With r²SCAN+U, we obtain for monoclinic Cr2P5O15 (P2/c, no. 13) a mean Cr Bader volume of 9.0 Å3, a mean P Bader volume of 2.8 Å3 and a mean O Bader volume of 15.7 Å3. Calculations on tetragonal Rb4FeSe4 (P42/nmc, no. 137) with r²SCAN+rVV10 yield a mean Rb Bader volume of 30.4 Å3, a mean Fe Bader volume of 12.2 Å3 and a mean Se Bader volume of 44.9 Å3. Calculations on orthorhombic Ta2Nb5Ru (Pbam, no. 55) with r²SCAN yield a mean Ta Bader volume of 17.6 Å3, a mean Nb Bader volume of 16.7 Å3 and a mean Ru Bader volume of 20.0 Å3. With r²SCAN, we obtain for orthorhombic ErCrB4 (Pbam, no. 55) a mean Er Bader volume of 12.8 Å3, a mean Cr Bader volume of 9.3 Å3 and a mean B Bader volume of 8.9 Å3. Calculations on hexagonal LaZnSn (P63/mmc, no. 194) with r²SCAN yield a mean La Bader volume of 24.3 Å3, a mean Zn Bader volume of 20.2 Å3 and a mean Sn Bader volume of 34.3 Å3. With r²SCAN, we obtain for monoclinic NaInCr2O8·2H2O (C2/m, no. 12) a mean Na Bader volume of 9.4 Å3, a mean In Bader volume of 11.4 Å3, a mean Cr Bader volume of 7.1 Å3, a mean O Bader volume of 16.3 Å3 and a mean H Bader volume of 1.5 Å3. Calculations on triclinic C10H10Br2N2O3 (P-1, no. 2) with r²SCAN+rVV10 yield a mean C Bader volume of 8.0 Å3, a mean H Bader volume of 6.0 Å3, a mean O Bader volume of 16.8 Å3, a mean N Bader volume of 12.2 Å3 and a mean Br Bader volume of 35.7 Å3. With r²SCAN, we obtain for rhombohedral Pu3PN3 (R-3, no. 148) a mean Pu Bader volume of 19.8 Å3, a mean P Bader volume of 26.9 Å3 and a mean N Bader volume of 13.8 Å3. Calculations on tetragonal Rb2NbCl5F (I4mm, no. 107) with r²SCAN+rVV10 yield a mean Rb Bader volume of 27.5 Å3, a mean Nb Bader volume of 11.6 Å3, a mean Cl Bader volume of 30.8 Å3 and a mean F Bader volume of 18.8 Å3. Calculations on CeUZn2Sb2O2 (P4mm) with r²SCAN yield a mean Ce Bader volume of 19.7 Å3, a mean U Bader volume of 21.1 Å3, a mean Zn Bader volume of 15.7 Å3, a mean Sb Bader volume of 33.4 Å3 and a mean O Bader volume of 13.0 Å3. With r²SCAN+rVV10, we obtain for C4H10N16O8 (P-1) a mean C Bader volume of 5.2 Å3, a mean H Bader volume of 2.7 Å3, a mean O Bader volume of 14.8 Å3 and a mean N Bader volume of 11.5 Å3. With r²SCAN, we obtain for LaPtGe3 (P2/m) a mean La Bader volume of 21.8 Å3, a mean Pt Bader volume of 23.4 Å3 and a mean Ge Bader volume of 20.0 Å3.